Rb2TlScCl6 in Fm-3m, No. 225 by DFT (PBE) → E_form -1.88 eV per atom